Formula	Space group	Case	Theory	Remark	Result
α-cristobalite SiO₂(101) slab with 4.9 Si-H terminations per nm² of surface	-	reaction BuSH → SBu* + H* (by S-H scission, opening one of the surface's Si-O bonds; BuSH = butanethiol), 1.63 nm² supercell, gas pressure 10 Pa	transition-state theory on HSE06-D3(BJ)//r2SCAN+rVV10	r2SCAN+rVV10 missed its lab check on sticking probabilities; with estimated vibrations	log10 of the forward rate constant from the adsorbed state (s⁻¹) at 250 °C -5.2
homonuclear pair of neutral boron atoms in isolation	-	unrestricted formalism, lowest electronic state obtained	scalar-relativistic r2SCAN	-	total spin squared ⟨S²⟩ at an interatomic distance of 1.2 Å 6.00; total spin squared ⟨S²⟩ at an interatomic distance of 1.3 Å 6.00
dissociation of adsorbed CH₂NC into adsorbed CH₂ and CN on the Si-terminated NiSi₂(111) surface	-	-	harmonic transition-state theory on RPBE//rev-vdW-DF2	-	log10(k1/s⁻¹), forward step, T = 200 °C 4.6; log10(k1/s⁻¹), forward step, T = 300 °C 6.3; log10(k1/s⁻¹), forward step, T = 400 °C 7.5; log10 of the site-normalized backward rate constant in s⁻¹ at unit coverages, 300 °C 2.5
gas-phase reaction Al(CH₃)₂Cl + HI → Al(CH₃)ClI + CH₄	-	-	ωB97X-D3(BJ)	-	length of the first reactant's aluminum–carbon bond undergoing reaction 1.94 Å; Mayer bond order of the reacting Al-C bond in the first reactant 1.10; Hirshfeld charge q_Al in reactant 1 0.58 e; H–I bond length (reacting bond, second reactant) 1.61 Å; Mayer's bond order for the reacting hydrogen-iodine bond in the second-listed reactant 0.99
clean Ru(0001)	-	reaction C4H9S* + H2O → BuSH + OH* at a full inhibitor layer of butanethiol (bound by BuSH → C4H9S* + ½ H2; 5.7 per nm²), supercell area of 1.57 nm²	optB88-vdW//r2SCAN+rVV10	r2SCAN+rVV10 missed its lab check on layers' densities and losses; a higher saddle may lie on the way	activation barrier from the adsorbed state 0.93 eV; transition-state energy relative to the separated reactants 0.92 eV
clean (100) surface of MgO following HBr adsorption to a coverage of 11.4 molecules/nm²	-	cell area 1.41 nm²	r2SCAN+rVV10	a rebuilt layer, which a real surface needn't reach; from a provisional projection	average ICOHP of uncleaved magnesium–oxygen back bonds before the surface is modified (raised surface Mg with 3 added Br attached) -1.41 eV; average ICOHP of the intact Mg–O back bonds after modification for a lifted surface Mg atom bonded to 3 added Br -1.15 eV
reaction star-C4* → CCC* + C* on Ni-terminated δ-Ni2Si(100) (axes b < a < c)	-	star-C4: three bare carbon atoms around a fourth	RPBE//rev-vdW-DF2	the surface itself rearranges	barrier height from the adsorbed reactant to the transition state 0.85 eV
N/Ti-terminated TiN(100) with adsorbed TiHF	-	-	RPBE//rev-vdW-DF2	the same calculation in rev-vdW-DF2 missed its lab check	formation energy using bulk titanium and the gas-phase HF molecule as references -1.02 eV
hydrogen interstitial defect in amorphous In-Ga-Zn oxide of metal composition In:Ga:Zn = 2:1:2	-	161-atom cell, configuration 3	HSE06 (relaxed in HSE06)	a learned potential made the glass; not checked against measurements; the RPA puts such levels lower in energy	+1/-1 charge-state transition level measured downward from the CBM (each charge at its preferred site, non-hydride configurations excluded at -1) -1.06 eV; energy of the conduction band minimum relative to the (+1/-1) transition level, between each charge state's most favourable site -0.74 eV
gas-phase reaction SbCl3(py) → SbCl3 + pyridine	-	py: pyridine	a collision-limit estimate on r2SCAN-D4//PBE0-D3(BJ)	not checked against measurements	upper limit of log10 k∞ (k∞ in s⁻¹) at 200 °C 12.5
a-Al₂O₃ with an areal fluorine density of 7.2×10¹⁴ cm⁻²	-	reaction Al* + F* + Hacac(g) → Al(acac)* + HF(g) at a top Al atom (originally bonded to 2 O and 2 F), cell area 1.11 nm²	ωB97M-V//r2SCAN+rVV10	not checked against measurements; one patch of a glass that a learned potential made; the surface is metastable, as it has a lower form	reaction energy of the ligand uptake step -0.84 eV
reaction Al(N(CH3)2)(Cp)* → Al(Cp)* + N(CH3)2* on Al-terminated γ-TiAl(110)	-	-	optB88-vdW//rev-vdW-DF2	this method puts whole depositions too far uphill	reaction energy with each species adsorbed separately 0.32 eV
MoSi2	I4/mmm	C11b structure, under a constant hydrostatic pressure of 4 GPa, in shear on (110) along [1-11], other stresses relaxed, stress and strain counted from the hydrostatic state	r²SCAN	-	strain perpendicular to the slip plane at a shear strain of 1.4% 0.0 %; strain perpendicular to the slip plane at a shear strain of 3.5% 0.1 %; strain perpendicular to the slip plane at a shear strain of 7% 0.3 %; strain perpendicular to the slip plane at a shear strain of 10.5% 0.8 %; strain perpendicular to the slip plane at a shear strain of 14% 1.4 %; strain perpendicular to the slip plane at a shear strain of 17.5% 2.1 %
RhAl	Pm3̄m	isolated 1.05 nm thick (110) slab, slab of 5 atomic layers, ordered F adlayer (8 atoms/nm²) on the top surface	r²SCAN	-	vertical distance of fluorine above the slab's uppermost atom 1.23 Å; shortest F(ads)–Al interatomic distance 1.97 Å; shortest F(ads)–Rh interatomic distance 2.44 Å
Cu₂O(100) slab with 5.6 bridge-bonded OH per nm² (native Cu oxide model)	-	reaction [C2H3O2]* + Ru(EtCp)2 → EtCp* + [C2H3O2]Ru(EtCp)* (Ru(EtCp)2 = bis(ethylcyclopentadienyl)ruthenium) at a full inhibitor layer of acetic acid (bound by AcOH + OH* → C2H3O2* + H2O; 5.6 per nm²), less one molecule per cell,, 1.43 nm² supercell, gas pressure 10 Pa	transition-state theory on rev-vdW-DF2//r2SCAN+rVV10	not checked against measurements; from a constrained structure, not a true saddle; the constraint may raise the top; the product can fall back, so it assumes a further step that takes 1 s; with estimated vibrations	log10(net TOF / s⁻¹) at 150 °C, without competing reactions -43.4; log10(net TOF / s⁻¹) at 250 °C, without competing reactions -37.9; log10(net TOF / s⁻¹) at 350 °C, without competing reactions -34.1
Cl atom loss from gaseous B₂Cl₄ to form BCl₂BCl	-	parent molecule: diboron tetrachloride	B2GP-PLYP-D3(BJ)//ωB97X-D3(BJ)	not checked against measurements	bond dissociation energy at 0 K 4.69 eV
Ni(CO)₂(a) → Ni(CO)(a) + CO(a), NiSi(111), Ni/Si termination	-	-	harmonic transition-state theory on rev-vdW-DF2	this method missed its lab check on barriers; no saddle was found on the path	log10(k1/s⁻¹), forward step, T = 200 °C 11.5; log10(k1/s⁻¹), forward step, T = 300 °C 11.8; log10(k1/s⁻¹), forward step, T = 400 °C 12.0; log10 of the site-normalized backward rate constant in s⁻¹ at unit coverages, 300 °C 9.0
In-Ga-Zn oxide (amorphous, 1:3:6 metal atomic ratio)	-	Zn atom (neighbours O at 1.93, 1.94, 2.00 and 2.01 Å; nearest metal Zn at 2.95 Å; 4.66 Å from the defect) at an O vacancy (charge +1; the missing O was bonded to 1 Ga and 3 Zn; nearest metals Zn at 1.7 Å, Zn at 2.0 Å, Zn at 2.6 Å, Ga at 2.7 Å and Ga at 3.4 Å)	HSE06 on r2SCAN geometries	not checked against measurements; a learned potential made the glass; the isotropic part lacks core polarization; this form is never the stable one in HSE06	contact hyperfine coupling to the Zn-67 nucleus 6.4 MHz; ⁶⁷Zn HFC tensor principal value of least magnitude 6.0 MHz; principal ⁶⁷Zn hyperfine coupling constant of intermediate magnitude 6.0 MHz; largest-magnitude principal value of the ⁶⁷Zn hyperfine tensor 7.1 MHz
a-InZnO (In:Zn = 1:1)	-	O atom (bonded to 3 In and 1 Zn at 1.97 to 2.22 Å), defect-free, melt-quenched sample 3	HSE06 on r2SCAN geometries	such values missed their lab check; a learned potential made the glass	oxygen-17 quadrupolar coupling C_Q -1.95 MHz
amorphous In-Ga-Zn oxide (In:Ga:Zn = 10:1:1)	-	O atom (bonded to 4 In at 2.09 to 2.25 Å), defect-free, quenched sample 3	r²SCAN	such values missed their lab check; a learned potential made the glass	oxygen-17 quadrupolar coupling C_Q -2.85 MHz; asymmetry parameter of the nuclear quadrupole interaction 0.37
clean Ir(111)	-	etch step SF6(g) → 3 F (each on 1 Ir) + SF3 (near the surface, with no covalent bond to it), where the SF3 is held as a cation (SF6 breaking its S-F bond), cell area 1.02 nm²	r2SCAN+rVV10	not checked against measurements; a structure isn't fully relaxed	activation energy from the adsorbed state 0.84 eV; transition-state energy relative to the separated reactants 0.53 eV; energy barrier for the back reaction 1.94 eV; overall activation barrier (maximum energy increase from any state to a subsequent one) 0.84 eV
isolated GaN(0001) slab of 3 cation planes built from the P6_3mc wurtzite phase	-	2×2 cell, with 1 × (N³⁻ added on the positive face and N³⁻ taken off on the negative face) per 35 Å² cell	LDA on r2SCAN+rVV10 geometries	not checked against measurements; unsure, as the film's gap is nearly or fully closed in r2SCAN+rVV10	surface energy σ (mean of both faces) 2.81 J m⁻²; E − E_bulk(wurtzite, P63mc) 1026.0 meV per cation; vacuum level (VL) offset of the +P face with respect to the −P face -0.74 eV
Si(CH₃)(N(C(CH₃)(NCH₃))(CH₃)) adsorbate on a Co(0001) slab	-	-	rev-vdW-DF2	-	Bader charge on the adsorbate (net) 0.15 e; change in work function due to adsorption of one adsorbate per 0.85 nm² -1.87 eV; top harmonic vibrational frequency of the adsorbed species 3076 cm-1
the gas-phase ion-pair formation e⁻ + ReO3F → ReO3⁺ + F⁻ + e⁻	-	-	PBE0-D3(BJ)//ωB97X-D3(BJ)	not checked against measurements	0 K thermochemical threshold energy 12.76 eV